Computed values

1. beta-Ga2O3 (space group C2/m), Ca on Ga's site next to Ti on Ga's site, charge +1, spin 1/2, on the Ga site with 6 O at a mean 2.00 Å and the Ga site with 6 O at a mean 2.00 Å, about C1 symmetry, nucleus: Ti with 6 O at 1.81 to 2.11 Å, part of the defect, 5.12 Å from the atom with the most spin: DD-PBE0 on HSE06 geometries (remark: transition-metal guests' couplings missed their lab check) isotropic ⁴⁷Ti hyperfine coupling a 0.01 MHz, axial ⁴⁷Ti hyperfine coupling b (A∥ = a + 2b) -0.03 MHz
2. amorphous Ga-Zn oxide (Ga:Zn = 2:1), 48 Ga atoms, defect-free, quenched sample 5: LAK on r2SCAN geometries (remark: such values missed their lab check; a learned potential made the glass) mean size of the quadrupole coupling C_Q of ⁷¹Ga (over all) 16.2 MHz, mean size of the quadrupole coupling C_Q of ⁷¹Ga (over the 33 bonded to 4 O) 15.8 MHz, mean size of the quadrupole coupling C_Q of ⁷¹Ga (over the 15 bonded to 5 O) 16.9 MHz
3. TiO₂ (anatase, 16 f.u.) with Ti partially replaced by 3 V and 1 Li, lowest-energy configuration found, zero stress: DFT (PBEsol) (remark: the same calculation in r2SCAN+rVV10 missed its lab check; these methods wrongly put other TiO2 phases below rutile) energy relative to the rutile phase -55.5 meV per formula unit
4. amorphous In-Ga-Zn oxide (In:Ga:Zn = 5:1:6), Ga atom (bonded to 5 O; 3.39 Å from the defect) at an O vacancy holding one H (charge -1; as H on metal; the missing O was bonded to 2 In and 2 Zn; nearest metals Zn at 1.8 Å, In at 1.9 Å, In at 1.9 Å, Zn at 2.5 Å and Zn at 3.1 Å): r2SCAN meta-GGA (remark: not checked against measurements; a learned potential made the glass; the structure isn't a minimum in HSE06; metals trap two of the electrons, and in HSE06 such forms are almost never as stable as charge +1; without the cell's charged background, about 0.2 eV higher per unit of positive charge; with the core hole its sign may differ) initial-state Ga 1s binding-energy shift (relative to its element's mean in the defect-free film) 0.26 eV, initial-state Ga 1s binding-energy shift (relative to the same atom without the defect) 0.14 eV
5. bond scission HCOOH(a) → CHOH(a) + O(a) on Mo(321) with an ethylbenzene adlayer of 1.2 molecules/nm², 1.67 nm² cell, PhEt: ethylbenzene: RPBE//rev-vdW-DF2 (remark: any barrier to entering the layer is left out) energy of the transition state relative to the gas-phase reactant -0.54 eV
6. a single Sb adatom at a close-packed step of Nb(110): r2SCAN+rVV10 (remark: this method missed its lab check on barriers; the program warned about an electronic state; the slab's magnetism may be an artefact) hopping barrier on the upper terrace 0.335 eV, barrier for descending the step by a hop, from its upper edge 1.087 eV, Ehrlich-Schwoebel barrier by a hop (descent saddle less terrace saddle) 0.777 eV, barrier for descending the step by exchange, from its upper edge 0.568 eV, Ehrlich-Schwoebel barrier by exchange (descent saddle less terrace saddle) 0.258 eV
7. aqueous Si–N bond cleavage in Si(NHSiH₃)₂F-NHSiH₃ (Si3N4 cluster model) by H2O with the assistance of H₂SO₄, 3 more waters included explicitly, 1 mol dm⁻³ etchant with its components already associated, proceeds associatively, not by the lowest path found: ωB97M-V/C-PCM//B3LYP-D4 (remark: this method missed its lab check; rough, as a constrained structure stands in for a saddle; ωB97M-V's Si-N barriers are far below those from measured etch rates) Gibbs energy barrier at 25 °C (largest rise from the reactants or any minimum reached first) 49.5 kJ/mol
8. LiF (lithium fluoride) (space group Fm3̄m, #225), under [100] uniaxial tensile stress: r2SCAN meta-GGA volume change (at 1% tensile strain) 0.5 %, volume change (at 2.5% tensile strain) 1.2 %, volume change (at 5% tensile strain) 2.6 %, volume change (at 7.5% tensile strain) 4.0 %
9. NiSi (nickel silicide) (space group Pnma, #62), randomly distributed Ti_Ni substitutional defects, concentration 6% on the nickel sublattice, 3.1 per 100 sites overall: r2SCAN on PBEsol geometries density of states at the Fermi level 0.32 states/(eV atom)
10. otherwise H-covered Si(001)-2×1, with its top layer of Ge, reaction SnH2* → Sn* + H2(g) (elimination from an adsorbed fragment; the group's H leaves with one of its own H atoms) bridging the two atoms of one dimer (Ge and Ge), 2.36 nm² surface cell: HSE06-D3(BJ)//r2SCAN+rVV10 (remark: its k-points omit Γ, so the gap may be too wide) calculated gap of the thin slab with its surface states (before the step) 2.27 eV, highest occupied level of the slab (before the step, relative to vacuum) -5.25 eV, lowest unoccupied level of the slab (before the step, relative to vacuum) -2.98 eV, calculated gap of the thin slab with its surface states (after the step, with any gaseous product gone) 1.30 eV, highest occupied level of the slab (after the step, with any gaseous product gone, relative to vacuum) -4.90 eV, lowest unoccupied level of the slab (after the step, with any gaseous product gone, relative to vacuum) -3.60 eV
11. α-Al₂O₃, complex formed by a Ga atom occupying an Al lattice site and a Zr atom occupying an Al lattice site, charge 0, spin 1/2, about C1 symmetry, nucleus: Ga with 6 O at 1.89 to 2.08 Å, part of the defect, 2.85 Å from the atom with the most spin: HSE06 hybrid DFT (remark: this charge is never the stable one; the isotropic part lacks core polarization) principal ⁶⁹Ga hyperfine value (smallest in size) -6.74 MHz, principal ⁶⁹Ga hyperfine value (middle in size) -9.33 MHz, principal ⁶⁹Ga hyperfine value (largest in size) -9.46 MHz
12. neutral hydrolysis in water of the Hf–O bond in the Hf silicate cluster model Hf(OSiH₃)₂(OH)–OSiH₃, hydrolysis in pure water, 3 additional explicit water molecules: ωB97M-V/SMD//B3LYP-D4 (remark: this method missed its lab check; includes the metal's uptake of water; the metal may hold too few waters; forms with a further bridge, which can be much lower, were left out) Gibbs energy of the reactant complex relative to the separated reactants (25 °C) -44.5 kJ/mol, Gibbs energy of the transition state relative to the separated reactants (Hf-O breaks, 25 °C) 15.6 kJ/mol, Gibbs energy of the product complex relative to the separated reactants (25 °C) -19.1 kJ/mol
13. Al in place of Zr paired with a vacancy of O at the 180° domain wall on (010) in polar orthorhombic (Pca21) ZrO2, with the tetragonal pattern kept and the polar layers in register, charge +1, defect at (0, 0, 0) and (0.25, -0.25, -0.25) of the non-polar parent's cell, 3-fold O site, one defect per 54 Å² of wall: PBEsol on r2SCAN+rVV10 geometries (remark: not checked against measurements; the wall slides freely from some places; uncorrected for its images' field, which can attract the wall) binding energy to the wall (positive if they attract) 0.199 eV
14. substitutionally Sb-doped Zn₂SnO₄ (P₄₁₂₂) (25% of Sn sites, 3.1×10²¹ cm⁻³), periodic neutral impurities, r2SCAN lattice of the undoped host, spin-orbit coupling neglected: r2SCAN meta-GGA (remark: not checked against measurements) number of free electrons per dopant 1
15. a-In-Ga-O (cation ratio In:Ga = 1:2), O atom (bonded to 1 In and 2 Ga; 3.14 Å from the defect) at an O vacancy with one H 3.4 Å away (charge +1; as H on metal; the missing O was bonded to 1 In and 3 Ga; the metals nearest to the vacant site are Ga at 1.8 Å, Ga at 2.0 Å, Ga at 2.2 Å, In at 2.7 Å and Ga at 3.3 Å): HSE06 on r2SCAN geometries (remark: such values missed their lab check; a learned potential made the glass) quadrupole coupling C_Q of ¹⁷O 5.65 MHz
16. amorphous oxide with a metal composition of In:Ga:Zn = 1:3:6, Zn atom (neighbours O at 1.93, 1.95, 2.02 and 2.02 Å; nearest metal Zn at 2.77 Å), defect-free, melt-quenched sample 7: LAK ΔSCF on r2SCAN geometries (remark: not checked against measurements; a learned potential made the glass) core-level Zn 2p binding-energy shift (relative to its element's mean in the defect-free film) 0.15 eV
17. SiHI2 adsorbed on Si-terminated TaSi2(10-12) precovered with 11.8 Si per nm², 1.53 nm² cell: RPBE//rev-vdW-DF2 (remark: the same calculation in rev-vdW-DF2 missed its lab check on clean surfaces; an adsorbed state may be short-lived) change in adsorption energy from the clean surface (positive if weaker) -0.23 eV
18. TiN(111)–Hf₀.₅Zr₀.₅O₂–TiN(111) sandwich structure with Hf₀.₅Zr₀.₅O₂ in the orthorhombic phase, O atom (bonded to 1 Zr at 2.02 Å and 3 Ti at 2.07 to 2.12 Å; 2.9 Å from the defect's centre; 1.1 Å outside the electrode's outer plane that the polarization points towards) at Cl on O's site (1.6 Å into the orthorhombic Hf0.5Zr0.5O2 from the electrode's outer plane that the polarization points towards) in a stack: LAK ΔSCF on r2SCAN geometries (remark: atoms' shifts narrowly missed their lab check; one small model of the interface; includes a wider rearrangement of the stack; atoms move off their sites; the stack's own moments are left out; the oxide's binding energies are probably too high) core-level O 1s binding energy (from the Fermi level, calibrated to one measured line) 531.30 eV
19. polar orthorhombic HfO₂ (space group Pca2₁, #29), W atom occupying a Hf lattice site, charge -2, spin 1, about C1 symmetry, nucleus: Hf with 7 O at 2.05 to 2.24 Å, 3.39 Å from the atom with the most spin: HSE06 hybrid DFT (remark: hardly checked against measurements for such a metal; this charge is never the stable one; the electron may be partly the host's own; the isotropic part lacks core polarization) isotropic ¹⁷⁷Hf hyperfine coupling a 13.6 MHz, axial ¹⁷⁷Hf hyperfine coupling b (A∥ = a + 2b) -0.35 MHz
20. polar o-phase (Pca21) ZrO₂ (111) film with 6 layers of metal ions and vacuum on both sides, polar axis c, with 1 × (OH⁻ added on the positive face and H⁺ added on the negative face), doped with 1 Al for Zr and 1 interstitial H per 46 Å² cell, dopants in the middle layers: r2SCAN+rVV10 (remark: not checked against measurements; sensitive to the arrangement of H; its sign can depend on which middle layer the dopants took) change on doping in the vacuum-level step (polarization's positive face minus polarization's negative face) -0.16 eV
21. wurtzite AlN (space group P6₃mc, #186), Au atom occupying an Al lattice site, net spin moment: 3 μB for charge +1, 2 μB for charge 0: HSE06 + one-dimensional multiphonon theory (remark: other routes probably dominate; depends on where the coupling is taken; such values missed their lab check badly, and real capture can be far faster) direct multiphonon capture cross-section at 300 K (hole capture at charge 0) 1.6e-18 cm², direct multiphonon capture cross-section at 150 K (hole capture at charge 0) 1.3e-18 cm², direct multiphonon capture cross-section at 450 K (hole capture at charge 0) 2.3e-18 cm², direct multiphonon capture coefficient at 300 K (hole capture at charge 0) 1.5e-11 cm³/s, activation energy of the capture cross-section near 300 K (hole capture at charge 0) 0.02 eV
22. amorphous oxide with a metal composition of In:Ga:Zn = 1:2:1, Ga atom (bonded to 4 O at 1.83 to 1.90 Å), defect-free, melt-quenched sample 5: LAK on r2SCAN geometries (remark: such values missed their lab check; a learned potential made the glass) quadrupole coupling C_Q of ⁷¹Ga 12.5 MHz
23. amorphous In-Zn oxide (In:Zn = 5:1), O atom (of a hydroxyl; neighbours In at 2.26 Å (which has 6 O), In at 2.30 Å (5 O), In at 2.33 Å (6 O); H at 1.007 Å; 1.01 Å from the defect) at interstitial H (charge +1; as a hydroxyl; nearest metals In at 2.6 Å, In at 2.7 Å, In at 2.8 Å, In at 2.9 Å and In at 3.0 Å), 1 eV broadening, energy scale calibrated to ZnO's measured peak: r2SCAN with half a core hole (remark: not checked against measurements; a learned potential made the glass) peak cross-section of the O K-edge absorption (1st of 3 peaks) 0.86 Mb, peak cross-section of the O K-edge absorption (2nd of 3 peaks) 1.46 Mb, peak cross-section of the O K-edge absorption (3rd of 3 peaks) 0.48 Mb
24. amorphous In2O3, one He atom, at one cell's bottleneck, in a ring of 3 In and 3 O atoms, centred 1.84 Å from the nearest atom of the undisturbed glass, closest contact He to O 1.99 Å: transition-state theory on r2SCAN+rVV10 (remark: not checked against measurements; a learned potential made the glass; bonds of the glass change; uncertain by an order of magnitude or more; a real film may be far more permeable) log10 of the permeability in mol/(m s Pa) (that cell's, dilute gas, 25 °C) -46.4, log10 of the permeability in mol/(m s Pa) (that cell's, dilute gas, 200 °C) -34.3, log10 of the permeability in mol/(m s Pa) (that cell's, dilute gas, 400 °C) -28.2